Calculated properties

Crystal & System & Functional & Remark & Result \\
\hline
Si-terminated NbSi2(10-12) with subsurface interstitial B & B coverage of 1.0 atoms/nm², most favorable site at most 2.15 Å beneath the surface & rev-vdW-DF2 & - & height of B above the clean surface's top atoms -1.00 Å; distance from B to the nearest Si 2.01 Å; Bader charge of B -1.55 e \\
the reactant complex of the gas-phase ligand exchange HfH2I2 + AlH3 → HfH3I + AlH2I & singlet & ωB97X-D3(BJ) & - & Hf-I distance (bond that the reaction breaks) 2.67 Å; Hf-I Mayer bond order (bond that the reaction breaks) 1.19; Al-H distance (bond that the reaction breaks) 1.66 Å; Al-H Mayer bond order (bond that the reaction breaks) 0.61; Hf-H distance (bond that the reaction forms) 2.11 Å; Hf-H Mayer bond order (bond that the reaction forms) 0.33 \\
O vacancy (V_O) near the interface in Al-doped HfO2 on SiO2 on Si(001) & 0.8 Å into the amorphous SiO2 from interface 2, the first interface of SiO2 with HfO2, total charge 0, reaction: Si-Si + a free H atom → Si• + H-Si, or a bridge of H & DFT-r2SCAN & one path at one site in one model; may include a change elsewhere in the stack; the start is hardly a minimum; not checked against measurements & forward barrier 0.03 eV; reaction energy (final less initial state) -0.93 eV \\
Cu(cyclo[CH2CH2CHCHCH2CHCHCH])(hfac) adsorbed on Al/Cu-terminated θ-CuAl2(101) & hfac: hexafluoroacetylacetonate & rev-vdW-DF2 & this method missed its lab check; a bond is so stretched that an adsorbate may be little more than its pieces & formation energy (against Cu(s), CH4(g), H2O(g), HF(g) and H2(g)) 15.88 eV \\
near-interface W_Zn plus H in an a-HfO2/a-InGaZn4O7 stack & within non-crystalline InGaZn4O7, 2.7 Å from interface no. 1 & DFT-r2SCAN & one site in one model; its depth differs with its charge; this method missed its lab check & O-H bond length (charge state +5) 1.000 Å; harmonic O-H stretch wavenumber (charge state +5) 2966 cm-1; anharmonic O-H stretch wavenumber (charge state +5) 2515 cm-1; harmonic O-D stretch wavenumber (charge state +5) 2160 cm-1; anharmonic O-D stretch wavenumber (charge state +5) 1926 cm-1 \\
CO2 adsorbed on Al-terminated Ni2Al3(10-11) & - & detailed balance with unit sticking on r2SCAN+rVV10//rev-vdW-DF2 & the same calculation in rev-vdW-DF2 missed its lab check on binding energies & log10 of the desorption rate constant in s⁻¹ (200 °C) -5.0; log10 of the desorption rate constant in s⁻¹ (300 °C) -1.3; log10 of the desorption rate constant in s⁻¹ (400 °C) 1.4 \\
α-cristobalite SiO2(101) with 4.9 single silanols per nm² & reaction O-Zr(NEtMe)3* → O-ZrH(NEtMe)2* + MeN=CHMe (β-hydride elimination; following O-H* + Zr(NEtMe)4 → O-Zr(NEtMe)3* + HNEtMe; the grafted Zr is bonded to one O and one OH of the surface), 1.63 nm² cell & r2SCAN+rVV10 & not checked against measurements & activation barrier 1.54 eV; reverse barrier (from the adsorbed products) 0.25 eV; overall barrier (largest rise from any state to a later one, desorption included) 2.38 eV \\
gaseous Ti(OtBu)3 & name: tris(tert-butoxo)titanium & binary-encounter-Bethe (BEB) theory on G0W0 levels//ωB97X-D3(BJ) & not checked against measurements & peak total electron-impact ionization cross section 44.8 Å²; electron energy at the peak of the ionization cross section 76 eV \\
lone Au atom adsorbed on Ta(110) with both in-plane lattice constants expanded by 3% & - & DFT-PBEsol & not checked against measurements & hopping diffusion barrier in the easiest direction 0.414 eV \\
zircon (ZrSiO4) & nearest-neighbor F_O–P_Si pair, +1 charge state, S = 1/2, symmetry close to Cs & PBEsol on HSE06 geometries & this charge is never the stable one & net spin on all the F atoms 0.00 electrons; net spin on all the O atoms 0.47 electrons; net spin on all the P atoms 0.46 electrons; net spin on all the Si atoms 0.02 electrons; net spin on all the Zr atoms 0.05 electrons \\
Sn at the (11-23)[1-100] symmetric tilt grain boundary of hcp Ru & solute at its minimum-energy site, area per solute 0.83 nm² & DFT-r2SCAN & - & shortest Sn-Ru distance from the solute 2.71 Å; Bader charge of the Sn solute 0.60 e; Voronoi volume of the Sn solute 16.4 Å³ \\
an O vacancy near the interface of amorphous SiO2 on amorphous InGaZnO4 & 0.8 Å into the amorphous InGaZnO4 from interface 1, total charge +2, reaction: among the atoms of H in the O vacancy + H on a nearby anion, a step that breaks Zn-O, Zn-O, O-H and Si-H and forms Ga-O, Zn-O, Zn-O, O-H and Si-H & r2SCAN + harmonic transition-state theory & one path at one site in one model; a more direct path may be much lower; an end point may not be fully relaxed; only one step of a longer route, starting from an intermediate; the reactants have a lower arrangement; only H's modes are counted; no tunnelling; not checked against measurements & kinetic isotope effect on the forward rate, hydrogen over deuterium (at 125 °C) 2.9; kinetic isotope effect on the forward rate, hydrogen over deuterium (at 400 °C) 1.8 \\